Hf on Si's site next to interstitial Li in α-quartz SiO2 in P3221 (charge +1, atom: Li with 4 O at 1.98 to 1.99 Å and 1 Si at 2.59 Å, part of the defect) was studied in r²SCAN ΔSCF (remark: such values missed their lab check, which had only other elements), where its ΔE$_B$(Li 1s) relative to Li_i (q = +1) equals -0.20 eV, its initial-state Li 1s binding-energy shift with respect to the Li interstitial with charge +1 equals -0.16 eV and its Li 1s XPS shift due to final-state effects (referenced to interstitial lithium in the +1 charge state) equals -0.04 eV. The Li-H pair (Li$_\text{Ga}$–H$_\text{i}$) in monoclinic Ga$_2$O$_3$ (charge -1, on the Ga site with 4 O at 1.84 to 1.87 Å, atom: Li with 4 O at 1.82 to 2.05 Å, part of the defect) was studied in HSE06 ΔSCF on r²SCAN geometries (remark: such values missed their lab check, which had only other elements), where its Li 1s core-level binding energy shift relative to substitutional Li on the Ga site in charge state -2 equals -0.14 eV. Within r²SCAN ΔSCF, the Sn-Li pair (Sn$_\text{Hf}$–Li$_\text{i}$) in monoclinic HfO$_2$ in P2$_1$/c, No. 14 (charge +1, atom: Li with 5 O at 1.83 to 2.22 Å, 1 Sn at 2.41 Å and 1 Hf at 2.62 Å, part of the defect) (remark: such values missed their lab check, which had only other elements) is found to have a Li 1s core-level binding energy shift relative to substitutional Li on the Hf site in charge state -3 of 1.20 eV, an initial-state component of the Li 1s XPS chemical shift, referenced to lithium substituting for hafnium in the -3 charge state of 1.86 eV and a final-state contribution to the Li 1s core-level shift relative to Li on the Hf site in charge state -3 of -0.66 eV.